Computed values

With r2SCAN+rVV10, we obtain for monoclinic C10H10F4N3NbO (Cc, monoclinic) a first-neighbor distance r(N–H) of 1.02 Å, a first-neighbor distance r(C–H) of 1.08 Å, a first-neighbor distance r(C–N) of 1.33 Å, a first-neighbor distance r(H–F) of 1.71 Å, a first-neighbor distance r(Nb–O) of 1.78 Å and a first-neighbor distance r(Nb–F) of 1.92 Å.
Calculations on C18H13ClN2O (P-1) with r2SCAN+rVV10 yield a first-neighbor distance r(C–H) of 1.08 Å, a first-neighbor distance r(C–N) of 1.16 Å, a first-neighbor distance r(C–O) of 1.23 Å, a C–C nearest-neighbor distance of 1.35 Å and a first-neighbor distance r(C–Cl) of 1.74 Å.
Calculations on triclinic C15H11NO3 (P-1, triclinic) with r2SCAN+rVV10 yield a first-neighbor distance r(H–O) of 1.02 Å, a first-neighbor distance r(C–H) of 1.08 Å, a first-neighbor distance r(C–O) of 1.22 Å, a C–C nearest-neighbor distance of 1.38 Å and a first-neighbor distance r(C–N) of 1.39 Å.
Calculations on tetragonal Au3Mn2 (I4/mmm, tetragonal) with r2SCAN meta-GGA yield a first-neighbor distance r(Mn–Au) of 2.76 Å.
Calculations on monoclinic Au4HfIn (C2/m, monoclinic) with r2SCAN meta-GGA yield an Au–Au nearest-neighbor distance of 2.86 Å, a first-neighbor distance r(Hf–Au) of 2.86 Å and a first-neighbor distance r(Au–In) of 2.89 Å.
With r2SCAN meta-GGA, we obtain for tetragonal ordered Ca2Mg0.5Zn0.5 (P4/mmm, tetragonal) a first-neighbor distance r(Ca–Zn) of 3.20 Å and a first-neighbor distance r(Ca–Mg) of 3.42 Å.
Calculations on cubic Pd2ScZr (Fm-3m, cubic) with r2SCAN meta-GGA yield a first-neighbor distance r(Sc–Pd) of 2.87 Å and a first-neighbor distance r(Zr–Pd) of 2.87 Å.
Calculations on trigonal CsO8Se2Y (P-3, trigonal) with r2SCAN meta-GGA yield a first-neighbor distance r(Se–O) of 1.62 Å, a first-neighbor distance r(Y–O) of 2.24 Å and a first-neighbor distance r(Cs–O) of 3.28 Å.
With r2SCAN meta-GGA, we obtain for hexagonal H3NNaO3V (P63, hexagonal) a first-neighbor distance r(N–H) of 1.03 Å, a first-neighbor distance r(V–O) of 1.67 Å and a first-neighbor distance r(Na–O) of 2.42 Å.
Calculations on trigonal Br6PbPrTl (P-31c, trigonal) with r2SCAN+rVV10 yield a first-neighbor distance r(Pr–Br) of 2.92 Å, a first-neighbor distance r(Pb–Br) of 3.02 Å and a first-neighbor distance r(Tl–Br) of 3.28 Å.
Calculations on tetragonal AuFe5Pt4 (P4/mmm, tetragonal) with r2SCAN meta-GGA yield a first-neighbor distance r(Fe–Pt) of 2.67 Å and an Au–Au nearest-neighbor distance of 2.74 Å.
With r2SCAN meta-GGA, we obtain for Sc8IrCu2 (C2/m) a first-neighbor distance r(Sc–Cu) of 2.55 Å and a first-neighbor distance r(Sc–Ir) of 2.71 Å.